First-principles data

We ran GGA-PBEsol on a neutral Zr vacancy in ZrMg₂O₄ (space group C2/m, No. 12) (42-atom cell) and found that its calculated maximum gap around the Fermi energy is 3.552 eV and its calculated energy gap between occupied and unoccupied states is 0.000 eV. When Cd substituting for In in Y2ScInN4 (space group C2/m) (1 in 4) is calculated with HSE, the calculated maximum gap around the Fermi energy is 1.872 eV and the calculated energy gap between occupied and unoccupied states is 0.000 eV. When Ag5Hg4P8Cl5 (space group C2/m) is calculated with B1WC, the calculated maximum gap around the Fermi energy is 2.205 eV and the calculated energy gap between occupied and unoccupied states is 2.205 eV. We ran GGA-PBEsol on P incorporated on the O sublattice (4-fold site) in orthorhombic perovskite GaYO₃ (1 in 24) (remark: doubtful) and found that its calculated maximum gap around the Fermi energy is 1.845 eV. We ran HSE on Se substituting for I (5-fold site) in Cs3LaI6 (space group P42/m) (1 in 24) and found that its calculated maximum gap around the Fermi energy is 2.060 eV, its calculated energy gap between occupied and unoccupied states is 1.919 eV, its total spin magnetic moment of the cell is 1 Bohr magnetons and its maximum atom-resolved spin moment is 0.668 Bohr magnetons. When a neutral Br vacancy in InSb2O4Br (space group P4/mmm) (32-atom cell) is calculated with GGA-PBEsol, the calculated maximum gap around the Fermi energy is 0.721 eV and the calculated energy gap between occupied and unoccupied states is 0.000 eV. When a neutral Ga antisite on the In site (next to 2 As and 2 P) in Ga₂In₃PAs₄ (space group Cm, No. 8) (30-atom cell) is calculated with HSE, the calculated maximum gap around the Fermi energy is 0.773 eV and the calculated energy gap between occupied and unoccupied states is 0.773 eV. When Al₇GaAs₄Sb₄ (space group R3m, No. 160) is calculated with DFT-LDA, the calculated maximum gap around the Fermi energy is 0.401 eV and the calculated energy gap between occupied and unoccupied states is 0.401 eV. We ran AK13 on Ge incorporated on the In sublattice (site 3 of 4) in In₄TeS₃ (space group Pm, No. 6) (6.25% Ge) (remark: doubtful) and found that its calculated maximum gap around the Fermi energy is 0.758 eV. We ran HSE on Bi incorporated on the As sublattice in NiCs₂As₂ (space group C2/c, No. 15) (1 in 12) and found that its calculated maximum gap around the Fermi energy is 1.546 eV and its calculated energy gap between occupied and unoccupied states is 1.546 eV. When KTlTe2 (space group I4/mcm) is calculated with r²SCAN0, the calculated maximum gap around the Fermi energy is 1.654 eV and the calculated energy gap between occupied and unoccupied states is 1.654 eV. When Bi incorporated on the Si sublattice in orthorhombic SiSe₂ (1 in 16) is calculated with N12, the calculated maximum gap around the Fermi energy is 1.770 eV and the calculated energy gap between occupied and unoccupied states is 0.000 eV. Experimentally, undoped SiSe2 (phase not stated) has a band gap of 2.4 eV. When In substituting for Sn (site 2 of 3) in HfSn3S8 (space group Pm) (1 in 6) is calculated with HSE06+D3(BJ), the calculated maximum gap around the Fermi energy is 1.286 eV and the calculated energy gap between occupied and unoccupied states is 0.000 eV. We ran PBE0 on ZnC₄H₄O₄ (space group C2, No. 5) and found that its calculated maximum gap around the Fermi energy is 7.742 eV and its calculated energy gap between occupied and unoccupied states is 7.742 eV. When a neutral Ta antisite on the Ca site in Ta₂CaO₆ (space group C2/m, No. 12) (36-atom cell) is calculated with r²SCAN+D3(BJ), the calculated maximum gap around the Fermi energy is 4.572 eV and the calculated energy gap between occupied and unoccupied states is 0.000 eV. As measured, undoped Ta2CaO6 (phase not stated) has a band gap of 4.0 eV. When Cl incorporated on the S sublattice in MnS (space group Cmc2₁, No. 36) (1 in 16) is calculated with HSE, the calculated maximum gap around the Fermi energy is 2.972 eV, the calculated energy gap between occupied and unoccupied states is 0.097 eV, the total spin magnetic moment of the cell is 1 Bohr magnetons and the maximum atom-resolved spin moment is 4.311 Bohr magnetons.